{"compound": "rock salt ScSe", "space_group": "No. 225", "method": "optB88-vdW", "density of electronic states g(E) within roughly 0.2 eV on either side of the Fermi level [states/eV per atom]": 0.654, "Fermi-surface average of vF [10⁵ m/s]": 6.135}